HSE06 predicts that tetragonal TaO(PO4) has a calculated band gap of 5.55 eV.

Boltzmann equation in the hybrid HSE06+D3 predicts that C6N4 [P4_2/mnm, no. 136] (remark: relaxed again into space group P2_1/c, with a volume 26% smaller than its try's) has a mean width of the phonons, as a share of their frequency, at 300 K by the Boltzmann equation in HSE06 of 61.40 %.

Meep, on PBEsol predicts that Ti8C4N3 [C2/m, no. 12] (gap: HSE06, wavelength: 365, period: 100, width: 30, height: 150) has a wire-grid extinction ratio at 365 nm of 32.9 dB and a wire-grid transmittance at 365 nm of 64 %.

BEEF-vdW against the same mixture relaxed again gives Zr2AlC MAX phase [P6_3/mmc, no. 194] (compare: mixture) an energy in BEEF-vdW above the mixture of its competing phases of 33 meV per atom.

HSE06 gives zinc-blende ZnSe [F-43m] a calculated band gap of 2.42 eV. In experiments on ZnSe (F-43m), the band gap is 2.7 eV (p-type).

r2SCAN predicts that MgPd3Sn (0 0 1) [C2/c, no. 15] has a work function of 4.47 eV.

HSE06 predicts that BeCdSn2P4 [I-4] has a volume of 22.4 Å³ per atom.

derived from AMSET without the carriers' screening of phonons (r2SCAN's bands fitted to HSE06's, with spin-orbit coupling), and from the phonons' Boltzmann equation (r2SCAN+rVV10) predicts that Zn5Te4S [Imm2, no. 44] has a peak figure of merit with holes at 900 K for the lattice scaled from 300 K of 0.284.

Boltzmann equation in r2SCAN predicts that MgTa2O6 [P42/mnm] has a share of the lattice thermal conductivity that is tunnelling between modes at 300 K by the Boltzmann equation in r2SCAN of 8.37 %, a mean width of the phonons, as a share of their frequency, at 300 K by the Boltzmann equation in r2SCAN of 2.97 %, a mean lattice thermal conductivity at 300 K by the Boltzmann equation in r2SCAN of 6.52 W/(m K) and a mean lattice thermal conductivity in r2SCAN at 300 K in grains of 50 nm of 4 W/(m K).

r2SCAN predicts that GaSiO3 [P-31m] has a Debye mean of the sound speeds of 4.64 km/s, a highest sound speed in any direction of 9.45 km/s, a lowest sound speed in any direction of 3.07 km/s, an acoustic impedance of a polycrystal of 33.5 MRayl and a least lattice thermal conductivity at 300 K by Cahill's model of 1.38 W/(m K).

PBEsol gives Co3Pd4 [R-3m, no. 166] a formation energy of 0.08 eV per atom.

r2SCAN+U predicts that La2NiTiO6 [P2_1/c, no. 14] has a shear modulus of 82 GPa and a Young's modulus of 211 GPa.